Calculated properties

crystal  symmetry  case  theory  result
monoclinic AuFeTe₂  Cm, no. 8  +4.5% axial strain in the [100] direction  SevenNet-0 (machine-learned potential)  volume per atom 29 A^3/atom
cubic CoO₄Ti₂  Fd-3m, no. 227  -  r2SCAN meta-GGA  total magnetic moment per atom 0.1 Bohr magnetons per atom